RuAl (CsCl prototype), Σ3 (112)[11̄0] symmetric tilt grain boundary, Sn on Al site, 1 solute atom per 0.87 nm² by RPBE (remark: not checked against measurements) → segregation energy at the most stable site, relative to a substitutional site in bulk RuAl (negative = favorable segregation) -0.12 eV